Computed values

With B3LYP, we obtain for Al$_{2}$Ga$_{2}$AsSb$_{3}$ (R3m) (-1.5% uniaxial strain along [0001]) a computed minimum direct energy gap of 1.346 eV.

With PET-OMat-S (machine-learned potential), we obtain for ZnMnW (Ama2) a lowest optical-branch frequency at the BZ center (negative for an imaginary mode) of 56.19 cm-1.

Calculations on anatase HfO$_{2}$ (I4$_{1}$/amd) (+1% biaxial strain in the (001) plane) with PBEsol yield a lowest optical-branch frequency at the BZ center (negative for an imaginary mode) of 115.6 cm-1.

Calculations on TaAs (I4$_{1}$md) (-3% biaxial strain in the (110) plane) with PBEsol yield a lowest optical-branch frequency at the BZ center (negative for an imaginary mode) of 128.7 cm-1.

With PBE, we obtain for NiPdPtFe (Pmm2) (+2.4% biaxial strain in the (001) plane) a computed band gap of 0.00 eV.

Calculations on AlIn$_{2}$ScN$_{4}$ (Cmmm) with r2SCAN yield an average volume per atom of 11.4 Å³ per atom.

With r2SCAN, we obtain for thortveitite-type In$_{2}$Si$_{2}$O$_{7}$ (remark: doubtful: it includes the strain energy of another functional's geometry) a formation energy from the elements of -2.54 eV/atom.

With LDA, we obtain for In$_{2}$SeS (P$\bar{6}$m2) a hole effective mass (harmonic mean over directions) of 0.112 mₑ.

Calculations on Ti$_{4}$GaC$_{2}$Bi (P$\bar{6}$m2) (+1.5% uniaxial strain along [0001]) with PBEsol yield a near-Fermi-level density of states (DOS, window half-width ≈ 0.2 eV) of 0.484 states/eV per atom.

Calculations on Zn$_{3}$MgO$_{4}$ (I$\bar{4}$2m) (-0.75% biaxial strain in the (001) plane) with PBE (remark: without LO-TO splitting) yield a highest-frequency Γ mode without LO–TO splitting of 525 cm-1.

With mBJ, we obtain for Ti$_{2}$SrBaO$_{6}$ (Imm2) (remark: doubtful) a hole effective mass (harmonic mean over directions) of 1.372 mₑ.

With LDA, we obtain for PtGe (P6$_{3}$mc) a near-Fermi-level density of states (DOS, window half-width ≈ 0.2 eV) of 0.410 states/eV per atom, a Fermi velocity averaged over the Fermi surface of 3.985 10⁵ m/s and an energy relative to the Pnma phase of 301.4 meV per atom.

With r2SCAN, we obtain for TiMoCN (P3m1) (on the lattice of ZrMoCN) an average distance from each atom to its closest neighbor of 2.156 Å and a Ti-site bond length averaged over the 6 nearest neighbours of 2.238 Å.

Calculations on W$_{2}$Hf$_{2}$C$_{3}$ (R$\bar{3}$m) (+1% uniaxial strain along [0001]) with PET-OMat-S (machine-learned potential) yield an E$_{strain}$ of 1.119 meV per atom and a uniaxial stress (tension positive) of 2.895 GPa.

With PBE, we obtain for InBPAs (Pmm2) a lowest optical-branch frequency at the BZ center (negative for an imaginary mode) of 70.61 cm-1.

Calculations on NiPtSi$_{2}$ (Pmn2$_{1}$) (+1.12% shear strain between [010] and [100]) with PBE yield an average distance from each atom to its closest neighbor of 2.365 Å, a shortest Pt nearest-neighbour distance of 2.362 Å and a maximum first-shell bond length around platinum of 2.836 Å.